ωB97X-D3(BJ) gives the gas-phase reaction HfCp2Cl2 + HOSiH2OSiH2OH → Hf(OSiH2OSiH2OH)Cp2Cl + HCl (second reactant: a molecular model of a pair of neighbouring silanols; surface modeled: silica) a Mayer bond order (MBO) of the newly formed H–Cl bond in the second product of 0.99.